Calculated properties

formula, space group, case, theory, remark, result
P solute at the fcc Cu Σ3 (112)[1-10] STGB, -, "replacing Cu, 6.39 solute atoms per nm²", r²SCAN, -, "smallest distance between an phosphorus atom and any copper atom 2.37 Å; minimum P-P distance 2.53 Å; Bader charge of the P solute -0.49 e; increase in normal expansion over the pure, solute-free grain boundary 0.15 Å"
cyclo[CH(CH2CH3)CH2CH2CH2CH2](ads) on Rh(111), -, -, rev-vdW-DF2, -, ΔE_ZPE upon adsorption -0.1 eV; net adsorbate charge (Bader partitioning of the electron density) 0.03 e; work function shift on adsorption at 1 adsorbate per 1.01 nm² -0.81 eV; ω_max of the adsorbate (harmonic) 3015 cm⁻¹
amorphous InGaZnO4 of low density (5.53 g/cm³), -, "O atom (bonded to 2 In, 1 Ga and 1 Zn; 3.58 Å from the defect) at interstitial H (charge -1; as a hydroxyl; nearest metals Zn at 2.4 Å, Ga at 2.5 Å, In at 2.5 Å, In at 2.8 Å and Ga at 3.2 Å)", r²SCAN, "not checked against measurements; a learned potential made the glass; metals trap two of the electrons, and in HSE06 such forms are almost never as stable as charge +1; includes a lasting rearrangement of the glass; without the cell's charged background, about 0.2 eV higher per unit of positive charge; with the core hole its sign may differ", "initial-state O 1s core-level shift (CLS) from the mean O binding energy in the defect-free film 0.09 eV; O 1s binding energy shift in the initial-state approximation, relative to the same atom without the defect 0.13 eV"
single Mo adatom on one layer of pseudomorphic Ta on W(110), -, -, r²SCAN+rVV10, not checked against measurements; the added element's arrangement is assumed, hopping barrier along the easiest diffusion direction 0.450 eV
a-HfO2 with a surface OH coverage of 6.7 per nm², -, "tetrakis(dimethylamido)hafnium adsorbed on a full inhibitor layer of butanethiol (bound by BuSH + OH* → C4H9S* + H2O; 3.3 per nm²), less one molecule per cell,, surface cell area 1.19 nm²", rev-vdW-DF2//r²SCAN+rVV10, not checked against measurements; one patch of a glass that a learned potential made, molecular ΔE_ads (negative for binding) -0.66 eV
"amorphous SiO2 with 4.1 OH per nm², carrying the product of O-H* + RuCpEt(CO)2 → O-Ru(C5H5)(CO)2* + C2H6", -, "reaction Ru(C5H5)(CO)2* + H2 → RuH(CO)2* + CpH, surface cell area 1.45 nm²", ωB97M-V//r²SCAN+rVV10, not checked against measurements; one patch of a glass that a learned potential made; the precursor's own reaction is doubtful; the slab has a lower form, reaction barrier from the adsorbed state 1.83 eV; saddle-point energy relative to the isolated reactants 1.73 eV; reaction energy between isolated reactants and isolated products 1.46 eV
atomic Ru adsorbed on Ru(0001) precovered with 5.9 CO per nm², -, supercell area of 1.02 nm², rev-vdW-DF2, -, shortest Ru-Ru bond length at the adsorbate/surface interface 2.33 Å
the reaction IrH(PF3)4(g) + 1/2 Si2H6(g) → IrSi(s) + 4 PF3(g) + 2 H2(g), -, -, ωB97M-V with measured sublimation enthalpies and rev-vdW-DF2's formation energy of the solid, this method missed its lab check, reaction enthalpy at 298 K 0.80 eV
non-crystalline In–Ga–Zn oxide with [In]:[Ga]:[Zn] = 5:1:6, -, "Zn atom (bonded to 4 O at 1.92 to 2.08 Å) (the lower in coupling of 2 such), pristine structure from quench run 3", r²SCAN, such values missed their lab check; a learned potential made the glass, C_Q(⁶⁷Zn) 17.1 MHz; ηQ 0.70
reaction RuCl(CO)3(g) + e⁻ → Ru(CO)3⁺(g) + Cl(g) + 2e⁻, -, -, ωB97M-V//ωB97X-D3(BJ), not checked against measurements, "Eth (thermochemical, 0 K) 10.83 eV"
wurtzite BeO, -, substitutional indium on the beryllium site (InBe), HSE06, -, "dNN(In–O) at q = +1 1.96 Å; off-center distance of the In dopant, charge state +1 0.04 Å; dNN(In–O) at q = 0 2.04 Å; off-center distance of the In dopant, charge state 0 0.03 Å; dNN(In–O) at q = -1 2.14 Å; off-center distance of the In dopant, charge state -1 0.11 Å"
AlRu, Pm-3m, "freestanding 0.63-nm-thick (110)-oriented thin film, 3 atomic layers thick, top surface covered by an ordered oxygen overlayer at 7.9 atoms nm⁻², T = 300 K, current ∥ [1-10]", r²SCAN, "not checked against measurements; magnetic here, unlike the bulk, perhaps spuriously; functionals differ widely on its moments", ballistic conductance per unit width 5.50 G₀/nm; Sharvin conductance per unit area 0.673 ×10¹⁵ S/m²; conductance per unit cross section relative to bulk in the ballistic limit 0.495; ratio of electrical conductivity to that of the bulk for a common constant relaxation time 0.340; percentage of ballistic conductance carried by majority-spin electrons 36 %; ballistic conductance relative to the clean film along the same crystal direction 0.784
one Sb atom on free-standing 1H-MoS2 single layer with one column of S (upper and lower) substituted by O, -, -, rev-vdW-DF2 on r²SCAN+rVV10 geometries, not checked against measurements; the saddle is unconfirmed; assumes that the spin changes freely, activation energy for penetration of the sheet from the site where it lands 5.86 eV
"threefold-coordinated As with a dangling bond (bonded to one Al, one Ga and one In) near the interface of Al2O3 on As-terminated (001) In0.5Ga0.5As", -, "1.1 Å into the In0.5Ga0.5As from interface 1, the upper As-terminated (001) face of In0.5Ga0.5As against Al2O3, total charge 0, reaction: among the atoms of As• + H2O, a step that breaks O-H and forms As-H", HSE06, one path at one site in one model; may include a change elsewhere in the stack; not checked against measurements, energy of the reaction-path starting point relative to the neutral dangling bond and H2O at infinite separation -0.33 eV
"clean Si(001)-(2×1) with one top-layer Sb neighbour that is not bonded to the reaction site, at the nearest like site", -, "reaction BH3(g) → BH2* + H* (dissociative adsorption) at the two atoms of one dimer (bare Si and bare Si), 2.36 nm² supercell", RPBE//r²SCAN+rVV10, not checked against measurements, adsorption energy of the reactant before it reacts (negative values mean binding) -1.68 eV; product energy referenced to the separated reactants -1.66 eV
the reaction Ta(N(CH3)2)(NH2)* → Ta(NH2)* + N(CH3)2* on N-terminated ε-TaN(10-11), -, -, optB88-vdW//rev-vdW-DF2, the same calculation in rev-vdW-DF2 missed its lab check, barrier height from the adsorbed reactant to the transition state 1.13 eV